Computed values

cubic Ag₃TlZrS₄ [P-43m]; HSE06 (remark: doubtful); electron effective mass m*: 0.64 m₀
CS2 [Pnma]; HSE06+D3 (remark: doubtful); electron effective mass m*: 1.54 m₀
tetragonal Nb₂Co₂GaBi [I-42d]; LDA (remark: doubtful); electron effective mass m*: 0.25 m₀
tetragonal Sn₂OF₂ [P4₂/nmc]; r²SCAN; electron effective mass m*: 0.53 m₀
Sr3WO6 [Fm-3m]; mBJ; electron effective mass m*: 1.05 m₀
trigonal Ti₂SnS₆ [P-3m1]; r²SCAN+rVV10; electron effective mass m*: 0.77 m₀
orthorhombic HgBe₄S₃Se₂ [Imm2]; r²SCAN; electron effective mass m*: 0.41 m₀
pyrochlore Ca₂Ta₂O₇, (001) in-plane biaxial strain of -2%; PBEsol (remark: doubtful: the result may have an error that comes from the set-up or the analysis); electron effective mass m*: 0.65 m₀
tetragonal Cs₃TaSe₄ [I-42m]; optB88-vdW (remark: doubtful); electron effective mass m*: 0.75 m₀
Cd2Be5S7 [R3m]; PBEsol; electron effective mass m*: 0.46 m₀
rhombohedral Tl₂O [R-3m], uniaxial strain ε = +0.75% along [11-20]; rev-vdW-DF2 (remark: doubtful); electron effective mass m*: 0.16 m₀
monoclinic Ge₆H₁₄O₅ [C2], external pressure of 3 GPa; HSE06+D3; electron effective mass m*: 0.82 m₀
monoclinic C₆H₁₀O₆ [C2], external pressure of 2 GPa; rVV10 (remark: doubtful); electron effective mass m*: 6.78 m₀
triclinic BeAu₂SiTeSe₃ [P1]; r²SCAN; electron effective mass m*: 0.17 m₀
triclinic C₆H₈O₄ [P1], external pressure of 4 GPa; rev-vdW-DF2 (remark: doubtful); electron effective mass m*: 2.44 m₀
triclinic InTeO₃H [P-1]; MGGAC; electron effective mass m*: 0.50 m₀
orthorhombic NiSeO₃ [Pnma], (001) in-plane biaxial strain of -1.5%; r²SCAN (remark: not the ground state; doubtful); electron effective mass m*: 2.22 m₀
C6H12N2O8 [P-1]; r²SCAN+D3(BJ) (remark: doubtful); electron effective mass m*: 5.81 m₀
GaAlBP3 [Imm2]; PBEsol; electron effective mass m*: 0.34 m₀
YLuC3N6 [R3]; PBEsol; electron effective mass m*: 1.27 m₀
cubic Ba₂AlNbO₆ [Fm-3m], (111) in-plane biaxial strain of -1%; PBEsol (remark: doubtful: the result may have an error that comes from the set-up or the analysis); electron effective mass m*: 0.94 m₀
Lu3Cu3SeS5 [P31m], +1.5% shear strain between [1-100] and [11-20]; HSE06 (remark: doubtful); electron effective mass m*: 0.74 m₀
monoclinic MgZn₃Cd₂S₂Se₄ [Cm]; PBEsol; electron effective mass m*: 0.12 m₀
monoclinic C₄S₆ [P2₁/c], (010) in-plane biaxial strain of -1%; rVV10 (remark: doubtful); electron effective mass m*: 1.66 m₀
rhombohedral Ca₃SO₆ [R-3]; HSE06; electron effective mass m*: 0.87 m₀
rhombohedral LiInO₂ [R-3m]; LDA; electron effective mass m*: 0.32 m₀
montroydite (HgO); HSE06+D3; electron effective mass m*: 1.32 m₀
monoclinic C₄H₁₂CuN₂O₄ [P2₁/c], external pressure of 1 GPa; rVV10 (remark: doubtful: two programs disagree under rVV10); electron effective mass m*: 4.32 m₀
YBr3 [P63/m], on the lattice of CeBr3; LDA; electron effective mass m*: 1.32 m₀
orthorhombic AlB₃N₄ [Amm2]; LDA (remark: doubtful); electron effective mass m*: 0.64 m₀
CdLa2MnO6 [R3], R3 order with 57% unlike pairs; r²SCAN; electron effective mass m*: 1.51 m₀
triclinic C₇H₆N₄Se [P-1]; HSE06+D3(BJ) (remark: doubtful); electron effective mass m*: 4.40 m₀